| formula | space group | case | method | surface energy per unit area [J/m2] |
|---|---|---|---|---|
| orthorhombic Co2 Cu2 Se1 Te5 | Pmmn | (011) slab | r²SCAN | 0.32 |